When polar orthorhombic (Pca21) Hf0.5Zr0.5O2 with La on 6.25% of the cation sites, Y on 6.25% of the cation sites and compensating vacancies on 3.12% of the O sites (stress-free, one quasi-random Hf14Zr14La2Y2O62 cell, uniform polarization reversal through the tetragonal structure) is calculated with r2SCAN+rVV10 (remark: not checked against measurements; the tetragonal structure is distorted; the reversed state isn't stable), the kinetic barrier to reach the tetragonal polymorph is 28.1 meV per formula unit.

We ran ωB97M-V//ωB97X-D3(BJ) on the gas-phase dissociation AsMe2(SMe)⁺ → AsMe(SMe)⁺ + CH3 (remark: not checked against measurements) and found that its ΔE_diss(0 K) is 1.75 eV.

When gaseous Ni(dmamp)⁻ (triplet, anion of: (1-dimethylamino-2-methyl-2-propoxo)nickel) is calculated with PBE0-D3(BJ)//ωB97X-D3(BJ) (remark: the singlet is spin-contaminated, so the true gap is probably about twice this; a ground state's spin is unsure), the S–T gap E_singlet − E_triplet (without ZPVE) is 0.18 eV.

When the reaction [C2H3O2]* + Mo(cht)(CO)3 → [C2H3O2]Mo(cht)(CO)2* + CO (Mo(cht)(CO)3 = tricarbonyl(cycloheptatriene)molybdenum) at a full inhibitor layer of acetic acid (bound by AcOH → C2H3O2* + ½ H2; 5.6 per nm²), less one molecule per cell, on pristine (100) surface of TiN (1.78 nm² of surface per supercell) is calculated with rev-vdW-DF2//r2SCAN+rVV10 (remark: not checked against measurements; a spectator ligand has slipped on or left its metal; an unconfirmed saddle), the energy of the transition state with respect to the separated reactants is 1.73 eV and the barrier height measured from the adsorbed state is 2.59 eV.

When gaseous Pt(allyl)2 (name: bis(allyl)platinum) is calculated with ωB97M-V without VV10//ωB97X-D3(BJ), the μ_tot is 0.35 D.

When the gas-phase ion-pair process e⁻ + B(NH₂)₃ → B(NH₂)₂⁺ + NH₂⁻ + e⁻ is calculated with r2SCAN-D4//ωB97X-D3(BJ) (remark: not checked against measurements), the E_th (thermochemical, 0 K) is 10.43 eV.

We ran a collision-limit estimate on ωB97M(2)//PBE0-D3(BJ) on the gas-phase reaction SiHMe(OEt)2 → SiHMe(OEt) + OEt (remark: not checked against measurements) and found that its upper bound on log10(k∞/s⁻¹) at 200 °C is -34.9, its upper bound on log10(k∞/s⁻¹) at 300 °C is -25.2 and its upper bound on log10(k∞/s⁻¹) at 400 °C is -18.4.

We ran PBE0-D3(BJ)//ωB97X-D3(BJ) on the O-loss channel forming TiF⁻ in DEA to gaseous TiOF (remark: not checked against measurements) and found that its E_th (thermochemical, 0 K) is 5.75 eV.

We ran transition-state theory on HSE06-D3(BJ)//r2SCAN+rVV10 on the reaction C3H9Si* + H2 → C3H10Si + H* at a full inhibitor layer of hexamethyldisilazane (bound by SiMe3(NHSiMe3) + H* → SiC3H9* + SiC3H11N; 2.8 per nm²) on amorphous SiO2 with 4.1 OH per nm² (1.45 nm² cell, gas at 10 Pa) (remark: r2SCAN+rVV10 missed its lab check on layers' densities and losses; one patch of a glass that a learned potential made; the loss may only thin the layer; the slab has a lower form) and found that its log10 of the net rate per site in s⁻¹ at 150 °C, ignoring competing reactions is -26.7, its log10 of the net rate per site in s⁻¹ at 250 °C, ignoring competing reactions is -21.0, its log10 of the net rate per site in s⁻¹ at 350 °C, ignoring competing reactions is -17.2 and its log10 of the net rate per site in s⁻¹ at 450 °C, ignoring competing reactions is -14.4.

When CCHO/Ir(211) is calculated with rev-vdW-DF2 (remark: this method missed its lab check), the ΔE_form with CH₄, H₂O and H₂ gases as the energy reference is 2.06 eV.

When the reaction Si2H6(g) + H* → Si2H5* + H2(g) (exchange with a surface group; the molecule's Si atom gives one of its own H atoms to the leaving group, and takes the surface's) at a surface Si atom on hydrogen-terminated Si(111) surface (simulation box cross-sectional area: 1.15 nm2) is calculated with HSE06-D3(BJ)//r2SCAN+rVV10 with a ωB97M-V cluster correction (remark: not checked against measurements), the intrinsic activation energy (adsorbed state to transition state) is 2.25 eV, the barrier height measured from the separated reactants is 1.95 eV, the backward activation energy from the adsorbed product complex is 2.31 eV and the overall energy barrier including desorption (largest rise from any state to a subsequent one) is 2.25 eV.

When La,Gd-codoped m-ZrO₂ (P21/c), 3.12% La and 3.12% Gd per cation site, compensating V_O on 1.56% of O sites (fully relaxed, single Zr₃₀LaGdO₆₃ SQS) is calculated with r2SCAN+rVV10, the monoclinic angle is 98.8 degrees and the volume/cation is 35.50 Å³.